Computed values

monoclinic Sn2Au2La (space group P21/m) by DFT (LDA) (remark: doubtful: it includes the strain energy of another functional's geometry) => formation energy -0.65 eV per atom
trigonal B2NP (space group P3m1) by WC => formation energy -0.46 eV per atom
tetragonal RhNiRu (space group I4mm) by DFT-HSE06 (remark: doubtful: it includes the strain energy of another functional's geometry) => formation energy 0.16 eV per atom
tetragonal AuKCs3Cl3 (space group P4/mmm) by DFT (LDA) => formation energy -1.60 eV per atom
TiTaNiAu (space group P4mm) by DFT-r2SCAN => formation energy -0.34 eV per atom
orthorhombic PbCdAu2S2Se2 (space group Fmm2) by DFT-PBEsol => formation energy -0.13 eV per atom
monoclinic InPdSr (space group C2/m) by DFT-r2SCAN => formation energy -0.68 eV per atom
Ga2AlAsSeS2 (space group Cm) by DFT-PBEsol => formation energy -0.62 eV per atom
orthorhombic PbSnGeSi (space group I212121) by vdW-DF-C09 (remark: doubtful: it includes the strain energy of another functional's geometry) => formation energy 0.21 eV per atom
MgCo2In (space group Fm-3m) by DFT-HSE06 => formation energy 0.29 eV per atom
rhombohedral Y4SrBa2O9 (space group R3) by DFT-PBEsol => formation energy -3.27 eV per atom
BaSrGe (space group F-43m) by DFT-HSE06 => formation energy -0.54 eV per atom
monoclinic AlGa2InN2P2 (space group Pm) by MS1 => formation energy -0.26 eV per atom
tetragonal LiAg2SbTe4 (space group I-42m) by DFT-PBEsol => formation energy -0.13 eV per atom
cubic RhTiLiSi (space group F-43m) by DFT-r2SCAN => formation energy -0.85 eV per atom
orthorhombic Mg3SSe2 (space group Immm) by DFT-PBEsol => formation energy -1.33 eV per atom
rhombohedral In2HgSe2 (space group R-3m) by DFT-r2SCAN => formation energy -0.50 eV per atom
monoclinic Y4SbP2Se (space group P2/m) by AM05 (remark: doubtful: it includes the strain energy of another functional's geometry) => formation energy -1.59 eV per atom
cubic AuNi4Sc (space group F-43m) by DFT (LDA) => formation energy -0.45 eV per atom
rhombohedral ZnAg2Sr (space group R3m) by AM05 => formation energy -0.16 eV per atom
tetragonal SnAuSr (space group P4/nmm) by DFT-HSE06 => formation energy -0.61 eV per atom
triclinic Ga6N2P2SbAs (space group P1) by DFT (LDA) (remark: doubtful: it includes the strain energy of another functional's geometry) => formation energy -0.29 eV per atom
hexagonal NbTa2N3 (space group P63/mmc) by PET-MAD-S 1.6 (machine-learned potential) => formation energy -1.11 eV per atom
TaV2C2 (space group Immm) by DFT-r2SCAN => formation energy -0.67 eV per atom
monoclinic PtTi2HfS8 (space group C2/m) by DFT (LDA) (remark: doubtful: it includes the strain energy of another functional's geometry) => formation energy -1.28 eV per atom
tetragonal Ni2HfZrGe4 (space group P4mm) by MACE-MPA-0 (machine-learned potential) => formation energy -0.56 eV per atom
tetragonal PbCuAg2Te4 (space group I-42m) by SevenNet-l3i5 (machine-learned potential) => formation energy -0.06 eV per atom
tetragonal HgSrF4 (space group P4/mmm) by DFT (LDA) => formation energy -2.87 eV per atom
tetragonal Zn2Ru4ZrGe (space group P4/mmm) by AM05 => formation energy -0.25 eV per atom
tetragonal HgNa2Te2 (space group I4/mmm) by N12 => formation energy -0.49 eV per atom
CsVN2 (space group Fd-3m) by DFT (LDA) (remark: doubtful: it includes the strain energy of another functional's geometry) => formation energy -1.09 eV per atom
hexagonal AgAu5 (space group P-62m) by PET-MAD-S 1.6 (machine-learned potential) => formation energy 0.00 eV per atom